crystal	case	theory	remark	vacuum level (VL) shift due to the adsorbate, referenced to the adsorbate-free surface [eV]
bare InP(110)	adsorbed product of the step H2O → OH* + H* (H2O dissociates at a bond to H), coverage 0.68 per nm²	r²SCAN on r²SCAN+rVV10 geometries	the product may have lower forms	0.27
a-HfO₂ (6.7 F/nm²)	intact adsorbed N2, surface coverage 0.84 nm⁻²	r²SCAN on r²SCAN+rVV10 geometries	one small patch, and a learned potential made the glass; the surface is metastable, as it has a lower form	-0.24
clean monoclinic ZrO₂(1̄11) slab	intact adsorbed acetone, surface coverage 0.75 nm⁻²	r²SCAN on r²SCAN+rVV10 geometries	a bond of the surface opens	-0.18
bare β-Ga2O3(010)	reacted HBr (split into Br (on Ga) and H (on O)), coverage 0.73 per nm²	r²SCAN on r²SCAN+rVV10 geometries	the surface is metastable, as it has a lower form; other products may be lower	-0.35